Computed values

With HSE06, we obtain for Zn2TeSe (space group Cm) (+2.4% biaxial strain in the (001) plane, other dimensions held) a calculated VBM–CBM gap of 1.98 eV. When unstrained ZnSe0.5Te0.5 (alloy, F-43m) is measured, the band gap is 2.12 eV.

Calculations on MoO$_{12}$Y$_{6}$ (space group R$\bar{3}$) with r2SCAN yield a static dielectric constant of 27.6.

With LDA, we obtain for Be$_{2}$MgN$_{2}$ (space group P$\bar{3}$m1) a calculated VBM–CBM gap of 4.15 eV.

Calculations on AlMo$_{3}$Ni$_{3}$Ti$_{5}$ (space group Cmm2) with r2SCAN yield a N(E) within ~0.4 eV of E$_{F}$ of 0.844 states/eV per atom and an ω$_{max}$(Γ) of the simulation cell of 322.7 cm-1.

Calculations on GaIn (space group P$\bar{6}$m2) with PBEsol yield a compression modulus of 48 GPa.

Calculations on Be$_{2}$HgS$_{4}$Zn (space group P$\bar{4}$2m) (under biaxial strain of -1% in the (001) plane) with PBEsol yield a mean atomic volume of 17.7 A^3/atom.

Calculations on As$_{5}$GeTa$_{3}$ (space group C2) with r2SCAN yield a mean atomic volume of 16.6 A^3/atom.

With optB86b-vdW, we obtain for Fe$_{2}$Ga$_{2}$S$_{5}$ (space group P$\bar{3}$m1) (uniaxial strain ∥ [11$\bar{2}$0]: -1.2%) (remark: not the ground state) a N(E) within ~0.2 eV of E$_{F}$ of 0.859 states/eV per atom, a spin polarisation in the vicinity of the Fermi level of -63.89 % and a largest on-site spin moment of 3.234 μB.

With HSE06, we obtain for Cu$_{2}$NbNi (space group P4mm) (at the lattice parameters of MoNiCu$_{2}$) (remark: without LO-TO splitting) a maximum zone-center phonon frequency (no LO-TO splitting) of 276 cm-1.

With r2SCAN, we obtain for palmierite-type Ba$_{3}$Nb$_{2}$O$_{8}$ (under biaxial strain of -2.4% in the (0001) plane) a strain component in the direction normal to (0001) of 1.680 %.

With r2SCAN, we obtain for Ge$_{2}$PbTe$_{3}$ (space group Cm) (under biaxial strain of -1% in the (001) plane) a mean atomic volume of 30.9 A^3/atom.

Calculations on B$_{2}$NiY (space group Amm2) (pressure: 4 GPa) with HISS yield a N(E) within ~0.2 eV of E$_{F}$ of 0.322 states/eV per atom and an average Fermi velocity of 4.296 10⁵ m/s.

Calculations on KLi$_{2}$O$_{4}$V (space group I$\bar{4}$2m) with r2SCAN (remark: without LO-TO splitting) yield a maximum zone-center phonon frequency (no LO-TO splitting) of 833 cm-1.

Calculations on Al$_{2}$N (space group R$\bar{3}$m) with rVV10 yield a density of 3.339 g/cm^3, a nearest-neighbor distance averaged over all atoms of 2.074 Å, a cell parameter a of 2.925 Å, a lattice parameter c of 27.37 Å and an average of the 3 shortest interatomic distances from the Al site of 2.074 Å.

With PBEsol, we obtain for COTa$_{2}$ (space group P3m1) (at the lattice parameters of Ta$_{2}$CN) a N(E) within ~0.2 eV of E$_{F}$ of 0.173 states/eV per atom, an average Fermi velocity of 3.660 10⁵ m/s, a free-carrier plasma energy averaged over all directions of 2.355 eV, an ab-plane unscreened plasma frequency of 2.594 eV, an intraband plasma frequency ω$_{p}$ (E ∥ c) of 1.782 eV and a ρ × λ (directional average) of 43.37 10⁻¹⁶ Ω m².

Calculations on AgTi$_{2}$Zn (space group I4/mmm) with PBEsol yield an elastic constant C$_{44}$ of 87.11 GPa, a free-carrier plasma energy averaged over all directions of 5.670 eV, an ab-plane unscreened plasma frequency of 6.234 eV, an intraband plasma frequency ω$_{p}$ (E ∥ c) of 4.328 eV, a ρ × λ (directional average) of 6.626 10⁻¹⁶ Ω m² and a bulk resistivity × MFP, basal plane of 5.318 10⁻¹⁶ Ω m².

Calculations on magnesium sulphide (space group R3m) with DD-RSH-CAM yield a calculated VBM–CBM gap of 5.52 eV.

With PET-OMat-S (machine-learned potential), we obtain for Cu$_{2}$Ti$_{3}$ (space group I4/mmm) an E$_{f}$ of -0.09 eV/atom.

With SG4, we obtain for MgHgO2 (space group R-3m) a static dielectric constant of 8.9.

Calculations on D022 TaAl3 (space group I4/mmm) (-0.5% biaxial strain in the (100) plane) with HSE06 yield a N(E) within ~0.2 eV of E$_{F}$ of 0.106 states/eV per atom, an E(ε) − E(0) of 0.743 meV per atom and an average in-plane normal stress (+ tensile, − compressive) of -1.549 GPa.

Calculations on Nb$_{4}$Ta$_{3}$ (space group I4/mmm) (under biaxial strain of -2.4% in the (001) plane) with PET-OMAD-S (machine-learned potential) yield an E(ε) − E(0) of 9.095 meV per atom and an average in-plane normal stress (+ tensile, − compressive) of -3.998 GPa.

With PBEsol, we obtain for wurtzite-derived N$_{3}$PZn$_{2}$ ((010) plane strained biaxially by +2%, remaining dimensions unchanged) an E(ε) − E(0) of 11.29 meV per atom and an average in-plane normal stress (+ tensile, − compressive) of 8.347 GPa.

With HSE06, we obtain for Ti$_{3}$W$_{5}$ (space group Pmm2) a N(E) within ~0.2 eV of E$_{F}$ of 0.783 states/eV per atom.

With PET-OMat-S+D3(BJ) (machine-learned potential), we obtain for CGa$_{2}$S (space group I$\bar{4}$2d) a lowest ω$_{opt}$(Γ) (< 0 if imaginary) of 111.7 cm-1.